Calculated properties

When the Si⁴⁺–O–Si⁴⁺ diffusion path of phosphorus (charge state +1) across site 7 (Si–O–Si = 126°) in a-SiO2 structure A is calculated with HSE06 hybrid DFT, the formation energy relative to the atom in crystalline Si and a host with the same charge is -1.06 eV. When the Si hop in a-SiO2 (model F, q = +1, path 30 across Si⁴⁺–O–Si⁴⁺, θ(Si–O–Si) = 135°) is calculated with HSE06 (CP2K, on relaxed structures, mesh: 1), the formation energy relative to the atom in crystalline Si and a host with the same charge is -1.03 eV. When boron diffusion along the Si²⁺–O–Si⁴⁺ bridge (across site 27, ∠Si–O–Si = 161°) in Si(001)/SiO2 interface model A with a net charge of +1 is calculated with r2SCAN (CP2K, on a learned potential's structure), the formation energy relative to the atom in crystalline Si and a host with the same charge is 1.85 eV and the migration barrier is 1.66 eV. When lithium diffusion via the O–Si⁴⁺–O path around site 30 (∠Si–O–Si = 153° and 157°) in Si(001)/SiO2 interface model B with a net charge of +1 is calculated with HSE06 hybrid DFT, the formation energy relative to the atom in crystalline Si and a host with the same charge is -2.53 eV, the energy change in the hop is -0.150 eV and the migration barrier is 0.29 eV.